Computed values

Crystal  Symmetry  Method  Calculated Eg [eV]  measured
orthorhombic KBaFeS4  Pnma  hybrid DFT (HSE06)  0.00  -
La2Lu10Mg9Ga4Ge5Ta2O48  I-4  HSEsol  5.19  -
rhombohedral GaO(OH)  R3m  hybrid DFT (HSE06)  5.70  GaO(OH) (α, Pnma): optical gap 5.27 eV (direct allowed transition, sol-gel dip-coated film on quartz, UV-VIS absorption)
NaB4C2N3  C2/c  hybrid DFT (HSE06)  3.18  -